First-principles data

Ta7NbC8 [P2/m], point defect V_Ta^{×} (site 3 of 5), 32-atom cell / GGA-PBEsol / electronic density of states near the Fermi level (within about 0.4 eV) 0.297 states/eV per atom
In4HgTe3 [P2/c] / r2SCAN+D3(BJ)-ATM / electronic density of states near the Fermi level (within about 0.4 eV) 0.329 states/eV per atom
HfRhPdSn [F-43m], neutral Hf vacancy, 32-atom cell / HISS / electronic density of states near the Fermi level (within about 0.4 eV) 0.433 states/eV per atom
Fe13Si3 [Pm-3m], neutral Fe vacancy (site 2 of 4), 32-atom cell / SOGGA / electronic density of states near the Fermi level (within about 0.4 eV) 0.964 states/eV per atom / spin polarisation near the Fermi level 0.89 % / net spin magnetisation per cell 47.16 μ_B / highest spin moment of any atom 2.359 μ_B
W3Mo8 [C2/m] / HSE / electronic density of states near the Fermi level (within about 0.4 eV) 0.420 states/eV per atom
RhCo2Ni3Al6 [Amm2], point defect Rh_Co^{×} (site 1 of 2), 24-atom cell / GGA-PBEsol / electronic density of states near the Fermi level (within about 0.4 eV) 0.467 states/eV per atom
Rh7Pd [Fm-3m], Cd substituting for Pd, 1 in 4 / OFR2 / electronic density of states near the Fermi level (within about 0.4 eV) 1.507 states/eV per atom
Hf2ZnSi [P-1], point defect Ni_Si, 1 in 8 / GGA-PBEsol / electronic density of states near the Fermi level (within about 0.4 eV) 0.675 states/eV per atom
Ag3In4Sn [P3m1] / PBEsol+D3 (remark: doubtful) / electronic density of states near the Fermi level (within about 0.4 eV) 0.373 states/eV per atom
Ti6WIr5 [Cmmm] / HSE / electronic density of states near the Fermi level (within about 0.4 eV) 0.616 states/eV per atom
Ni5As2 [C2/c] / mBEEF / electronic density of states near the Fermi level (within about 0.4 eV) 0.622 states/eV per atom
Y3Zn2Ga [C2/m] / DFT-LDA / electronic density of states near the Fermi level (within about 0.4 eV) 0.801 states/eV per atom
IrPt3Sb8 [R-3] / r2SCAN+rVV10+SOC (remark: doubtful) / electronic density of states near the Fermi level (within about 0.4 eV) 0.384 states/eV per atom
HfTa4C5 [I4/m], point defect S_C (next to 2 Hf and 4 Ta), 1 in 15 / GGA-PBEsol / electronic density of states near the Fermi level (within about 0.4 eV) 0.320 states/eV per atom
Au2Ga2Sb [P63/mmc], point defect Sb_Au^{×}, 30-atom cell / WC / electronic density of states near the Fermi level (within about 0.4 eV) 0.348 states/eV per atom
Sb3Se4 [R-3m], point defect Br_Se (3-fold site), 1 in 16 / rVV10 / electronic density of states near the Fermi level (within about 0.4 eV) 0.468 states/eV per atom
Ti3CAsN [P-3m1], point defect N_As^{×}, 48-atom cell / BEEF-vdW / electronic density of states near the Fermi level (within about 0.4 eV) 0.420 states/eV per atom
Pt9Cu2Ga [P4/mmm], point defect V_Pt^{×} (site 1 of 4), 48-atom cell / GGA-PBEsol / electronic density of states near the Fermi level (within about 0.4 eV) 0.807 states/eV per atom
V2CoGa [P4/mmm], point defect Co_Ga^{×}, 32-atom cell / SOGGA11 / electronic density of states near the Fermi level (within about 0.4 eV) 1.207 states/eV per atom
ScHf2Ga9 [P4/mmm] / HSE / electronic density of states near the Fermi level (within about 0.4 eV) 0.288 states/eV per atom
Zr2O [P-3m1], neutral O interstitial, 27-atom cell / r²SCAN / electronic density of states near the Fermi level (within about 0.4 eV) 0.347 states/eV per atom
MgCdAgCu [F222] / GGA-PBEsol / electronic density of states near the Fermi level (within about 0.4 eV) 0.276 states/eV per atom
C15 TiCo2, point defect Mg_Ti, 1 in 8 / GGA-PBEsol / electronic density of states near the Fermi level (within about 0.4 eV) 1.375 states/eV per atom
ScGe2 [C2/c] / GGA-PBEsol / electronic density of states near the Fermi level (within about 0.4 eV) 0.404 states/eV per atom
PuGa6 [P4/nbm], Ti substituting for Pu, 1 in 4 / r²SCAN (remark: not the ground state) / electronic density of states near the Fermi level (within about 0.4 eV) 0.469 states/eV per atom / spin polarisation near the Fermi level 51.94 % / net spin magnetisation per cell 16.58 μ_B / highest spin moment of any atom 5.042 μ_B
NbNi9Cu2 [P4/mmm] / r²SCAN / electronic density of states near the Fermi level (within about 0.4 eV) 0.915 states/eV per atom / spin polarisation near the Fermi level -52.31 % / highest spin moment of any atom 0.690 μ_B
Zr2MoB6 [P6/mmm] / MGGAC / electronic density of states near the Fermi level (within about 0.4 eV) 0.336 states/eV per atom
2H-NbSe2 [P63/mmc], S substituting for Se, 1 in 16 / rev-vdW-DF2 (remark: doubtful: the cells may differ in a second way, such as a distortion that only some of them made, so their differences needn't come from the stated change) / electronic density of states near the Fermi level (within about 0.4 eV) 0.703 states/eV per atom
Au2AgIn2Sn [P-4m2] / r2SCAN+D3(BJ)-ATM / electronic density of states near the Fermi level (within about 0.4 eV) 0.342 states/eV per atom
Mg9InGa2 [P4/mmm], point defect Ge_Ga, 25% Ge / r²SCAN / electronic density of states near the Fermi level (within about 0.4 eV) 0.360 states/eV per atom
Ag4Cu3 [I4mm], point defect V_Cu^{×} (site 2 of 3), 35-atom cell / r²SCAN / electronic density of states near the Fermi level (within about 0.4 eV) 0.275 states/eV per atom
Sc2IrCo3 [R-3m] / LDA (VWN) / electronic density of states near the Fermi level (within about 0.4 eV) 1.254 states/eV per atom